DFT results

- vacuum-separated Hf$_{0.5}$Zr$_{0.5}$O$_2$ (101) slab containing 2 cation planes and constructed from the tetragonal structure (space group P42/nmc), indices based on a 3.6 × 3.6 × 5.2 Å unit cell, layered Hf/Zr ordering, 4 adsorbed H$_2$O per face, 45 Å² surface cell: one-shot HSE06 on r2SCAN+rVV10 orbitals and geometries (remark: this method missed its lab check; sensitive to the arrangement of H; the k-mesh can miss a band edge) depth of the bulk valence band maximum below the average of the two surface vacuum levels 6.67 eV
- bare Mo(110), C atom (in C2H5; bonded to 3 H and C, and to Mo of the surface) of reacted GaEt3 (split into C4H10Ga (on Mo) and C2H5 (on Mo)), coverage 0.89 per nm²: RPBE ΔSCF on r2SCAN+rVV10 geometries (remark: not checked against measurements; other products may be lower) C 1s CLS (reference: C bonded to 3 H and C in gas-phase Et3Ga, work function φ of the adsorbate-free surface added) -0.79 eV
- perovskite-structured SrTiO$_3$, -3% biaxially strained (001) film, I4cm structure, pseudo-cubic axes a ≤ b, single-domain fixed-strain response at 0 K: LDA (remark: the same calculation in r2SCAN+rVV10 missed its lab check; the cell is polar, so this may be a frozen ferroelectric's response; r2SCAN+rVV10 missed a lab check of how strain shifts anatase's soft mode; omits the quantum motion that keeps real SrTiO3 non-polar) electric-field-induced polarisation at 1 MV/cm along the softer of the two film-normal directions 5.06 μC/cm2, capacitive energy density at 1 MV/cm (E ⊥ film plane, softer bias direction) 2.72 J/cm³
- elementary step CHCCHCO* + * → CCCHCO* + H* on CoSi$_2$(111) with Si termination: harmonic transition-state theory on r2SCAN+rVV10//rev-vdW-DF2 (remark: the same calculation in rev-vdW-DF2 missed its lab check on barriers) log10(k$_f$/s⁻¹) at 200 °C -0.7, log10(k$_f$/s⁻¹) at 300 °C 1.9, log10(k$_f$/s⁻¹) at 400 °C 3.7, log10 of the reverse rate constant in s⁻¹ at 300 °C, per site at unit coverages 6.7, log₁₀ of the surface reaction probability per collision from the gas phase at 300 °C 0.0
- the Ir adatom on fcc Ir(331), ideal cut: r2SCAN + transition-state theory with r2SCAN vibrations (remark: this method missed its lab check; may include the magnetism of the slab's underside; uses lower magnetic states in which it wasn't relaxed) log10 of the defect diffusion coefficient along [$\bar{1}$10] in cm²/s at 300 °C -13.1, log10 [δ_sD_s (cm³/s)] parallel to [$\bar{1}$10], 100 °C -36.6, log10 [δ_sD_s (cm³/s)] parallel to [$\bar{1}$10], 300 °C -27.4, log10 [δ_sD_s (cm³/s)] parallel to [$\bar{1}$10], 400 °C -24.9
- AlHCl$_2$ adsorbed on the Al-terminated RuAl(100) surface: RPBE//rev-vdW-DF2 (remark: the same calculation in rev-vdW-DF2 missed its lab check on binding energies) Gibbs free energy change on adsorption (harmonic) at 200 °C and 10 Pa -0.48 eV, Gibbs free energy change on adsorption (harmonic) at 300 °C and 10 Pa -0.21 eV, Gibbs free energy change on adsorption (harmonic) at 400 °C and 10 Pa 0.06 eV
- aqueous Si-N bond scission in Si(NH$_2$)$_3$-NHSiF$_3$ (a cluster representing silicon nitride) by HF in the presence of H$_3$O⁺, 3 additional explicit water molecules, 1 M preassociated etchant, associative pathway: ωB97M-V/SMD//B3LYP-D4 (remark: this method missed its lab check) relative Gibbs energy of the pre-reactive complex (25 °C, separated reactants as zero) -20.8 kJ/mol, Gibbs free energy of the first transition state (Si-O bond formation and H transfer) relative to the separated reactants at 25 °C -4.7 kJ/mol, G$_{rel}$ of the 1st intermediate (adduct, T = 25 °C, referenced to separated reactants) -34.0 kJ/mol, relative free energy at 25 °C of the adduct formed as the second intermediate, with the sum of the isolated reactants set to zero -82.0 kJ/mol, Gibbs free energy of TS3 (H transfer) relative to the separated reactants at 25 °C -72.6 kJ/mol, Int3 adduct free energy vs. free reactants (25 °C) -77.3 kJ/mol
- Si(100)-(2×1), with one H on each dimer atom, reaction Si-H* + MoO2Br2 → Si-Br* + MoHO2Br, 1.18 nm² cell: rev-vdW-DF2//r2SCAN+rVV10 (remark: not checked against measurements) final-state energy with products adsorbed, relative to reactants at infinite separation 0.06 eV, reaction energy to the fully separated products, referenced to the separated reactants 0.50 eV, by-product desorption energy 0.44 eV
- reactant complex of the gas-phase reaction Al(CH3CH(CH3)O)(CH3)2 + SiH(OSiH3)3 → AlH(CH3CH(CH3)O)(CH3) + Si(CH3)(OSiH3)3, singlet; second reactant: a molecular model of a hydride; surface modeled: silica: ωB97X-D3(BJ) interatomic distance R(Al-C) for the bond cleaved during the reaction 1.95 Å, aluminum-carbon bond order from Mayer analysis for the bond that the reaction breaks 1.15, interatomic distance R(Si-H) for the bond cleaved during the reaction 1.47 Å, silicon-hydrogen bond order from Mayer analysis for the bond that the reaction breaks 0.97, Al–H distance (bond formed in the reaction) 3.31 Å, Mayer bond order of the new Al–H bond made by the reaction 0.00
- Al$_3$V (I4/mmm), vanadium self-interstitial, V-V dumbbell sharing an V lattice site, lowest-energy variant found, D0_22 structure type: r2SCAN + dilute-defect thermodynamics (remark: not checked against measurements; uses lower magnetic states in which it wasn't relaxed) effective formation energy at 300 °C in the stoichiometric crystal 5.29 eV, apparent defect formation energy at 300 °C, 0.2 at.% excess Al 6.65 eV, apparent defect formation energy at 300 °C, 0.2 at.% excess V 4.27 eV
- amorphous Si$_{28}$B$_6$P$_4$O$_{75}$ (BPSG, 3 B : 2 P : 14 Si), reaction P-O + HF → P-F + H-O of one molecule with one P-O bond, for cleavage of one typical 1.56 Å bond between the P under attack (bound to 4 O) and the departing O (bound to 1 P and 1 Si, bond angle 151°): transition-state theory on r2SCAN+rVV10 (remark: not checked against measurements; the glass is a bond-switching model; other bonds change too; the highest of 3 saddles; the H passes by way of another atom; a higher saddle may lie on the way; no tunnelling or back reaction) log₁₀(k$_0$/s⁻¹) at 900 °C, with the zero-point term absorbed into the prefactor k$_0$ 11.9
- YB$_{12}$ (Fm$\bar{3}$m), DFT-r2SCAN optimised crystal structure: PBEsol + Boltzmann transport with a constant mean free path (remark: not checked against measurements) [ρ(B) − ρ(0)]/ρ(0) (orbital, B ⊥ J, mean of three axes, Bλ = 100 T nm) 0.33 %, [ρ(B) − ρ(0)]/ρ(0) (orbital, B ⊥ J, mean of three axes, Bλ = 1000 T nm) 15 %, longitudinal orbital MR ratio [ρ(B) − ρ(0)]/ρ(0) at Bℓ = 100 T nm, three-axis mean 0.16 %, longitudinal orbital MR ratio [ρ(B) − ρ(0)]/ρ(0) at Bℓ = 1000 T nm, three-axis mean 5.3 %
- amorphous InGaZnO4, O atom (bonded to 3 In and 1 Zn; 3.44 Å from the defect) at interstitial H (charge +1; as a hydroxyl; nearest metals Ga at 2.5 Å, In at 2.6 Å, In at 2.7 Å, In at 2.9 Å and Ga at 2.9 Å): HSE06 on r2SCAN geometries (remark: such values missed their lab check; a learned potential made the glass; includes a lasting rearrangement of the glass) ¹⁷O quadrupole coupling C_Q (eQV_zz/h) -1.45 MHz
- OsSi (Pm-3m), interstitial Si, in an open site, not as a dumbbell, lowest such form found: PBEsol + dilute-defect thermodynamics with r2SCAN vibrations (remark: not checked against measurements; uses lower magnetic states in which it wasn't relaxed) log10 of the equilibrium defect concentration per lattice site at 400 °C in the stoichiometric crystal -48.7, log10 of the equilibrium defect site fraction (per lattice site) at 400 °C, 0.2 at.% Os excess -55.1, log10 of the equilibrium defect site fraction (per lattice site) at 400 °C, 0.2 at.% Si excess -42.4
- wurtzite GaN with Mg on 4.17% of the cation sites and Hf on 4.17% of the cation sites, stress-free, one quasi-random Ga44Mg2Hf2N48 cell, single domain: HSE06 (remark: the same calculation in r2SCAN+rVV10 missed its lab check) piezoelectric modulus d$_{33}$ 3.5 pm/V, piezoelectric modulus d$_{31}$ -1.6 pm/V, piezoelectric modulus d$_{15}$ -3.1 pm/V, effective d33,f of a film clamped by its substrate, along c 2.54 pm/V
- gas-phase reaction Si3H8 + HF → SiH2(SiH3)F + SiH4: ωB97M(2)//PBE0-D3(BJ) (remark: not checked against measurements) ΔH$_{rxn}$ at 298 K -115.5 kJ/mol